Simulation summary

We ran DFT (PBEsol) on the (100) face of sodium indium gallium selenide (Na2InGaSe4) in #82 (slab thickness = 6.7 Å) and found that its surface energy is 0.4 J/m2.
We ran DFT-LDA on the (10-10) surface of Ti6In2O in P-3m1 (10.2 Å film) (remark: doubtful: it includes the strain energy of another functional's geometry) and found that its surface energy is 1.9 J/m2.
We ran HSEsol on the (111) face of iridium silicide (Ir2Si) in #225 (slab thickness = 12.9 Å) (remark: doubtful: it includes the strain energy of another functional's geometry) and found that its surface energy is 2.5 J/m2.
When the (10-11) face of intermetallic Mn2Fe4Ni in #166 (slab thickness = 10.5 Å) is calculated with MEAM (force field), the surface energy is 2.0 J/m2.
When the (111) face of thallium rhenium chloride (Tl2ReCl6) in #225 (slab thickness = 22.5 Å) is calculated with DFT (PBEsol) (remark: not the ground state), the surface energy is 0.1 J/m2.
We ran N12 on the (010) face of calcium magnesium selenide (CaMg5Se6) in #12 (slab thickness = 17.6 Å) (remark: doubtful: it includes the strain energy of another functional's geometry) and found that its surface energy is 0.8 J/m2.
When the (010) face of Y6GeTe3Se2 in #12 (slab thickness = 12.4 Å) is calculated with HSE06 hybrid DFT (remark: doubtful: it includes the strain energy of another functional's geometry), the surface energy is 0.8 J/m2.
When the (010) face of niobium nickel arsenide (Nb2NiAs) in #11 (slab thickness = 3.6 Å) is calculated with DFT (PBEsol), the surface energy is 2.3 J/m2.
We ran r2SCAN meta-GGA on the (010) surface of MgPb3S3Se in Cm (8.2 Å film) and found that its surface energy is 0.3 J/m2.
When the (010) face of yttrium sulfide (Y5S6) in #12 (slab thickness = 17.3 Å) is calculated with r2SCAN meta-GGA, the surface energy is 1.5 J/m2.
When the (11-20) face of zirconium selenide (Zr2Se) in #194 (slab thickness = 6.9 Å) is calculated with DFT (PBEsol), the surface energy is 1.6 J/m2.
We ran HSE06 hybrid DFT on the (110) surface of Zr5C2N3 in I4/mmm (9.2 Å film) (remark: doubtful: it includes the strain energy of another functional's geometry) and found that its surface energy is 1.5 J/m2.